When the (010) surface of monoclinic Sc4NS [C2/m] (8.4 Å thick) is calculated with DFT (LDA) (remark: doubtful: it includes the strain energy of another functional's geometry), the surface energy is 1.70 J/m2.